ScMg3Ir8 (P3m1, no. 156) was studied in r2SCAN, where its occupation n_3d per Sc atom equals 1.8, its centre of gravity of the occupied Sc 3d states with respect to the Fermi energy equals -2.65 eV, its occupation n_5d per Ir atom equals 8.0 and its centre of gravity of the occupied Ir 5d states with respect to the Fermi energy equals -3.35 eV.
Within r2SCAN, RbNpO4 (P2_1/c, no. 14) is found to have an occupation n_4p per Rb atom of 6.0, a VBM-referenced center of mass of the occupied Rb 4p partial DOS of -8.94 eV, an occupation n_6d per Np atom of 1.7, a VBM-referenced center of mass of the occupied Np 6d partial DOS of -3.38 eV, an occupation n_5f per Np atom of 3.6 and a VBM-referenced center of mass of the occupied Np 5f partial DOS of -1.99 eV.
MgIrPdGa (F-43m, no. 216) was studied in r2SCAN, where its occupation n_4p per Ga atom equals 2.5 and its centre of gravity of the occupied Ga 4p states with respect to the Fermi energy equals -4.28 eV.
Within r2SCAN+U, CuNiP2O7 (C2, no. 5) is found to have an occupation n_3d per Cu atom of 9.2, a VBM-referenced center of mass of the occupied Cu 3d partial DOS of -3.39 eV, an occupation n_3d per Ni atom of 8.2, a VBM-referenced center of mass of the occupied Ni 3d partial DOS of -2.15 eV, an occupation n_3p per P atom of 1.1 and a VBM-referenced center of mass of the occupied P 3p partial DOS of -5.85 eV.